CuBiSeO(100) surface (P4/nmm), slab thickness = 4.0 Å / GGA-PBEsol (remark: doubtful: it includes the strain energy of another functional's geometry) / E_surf: 0.44 J m-2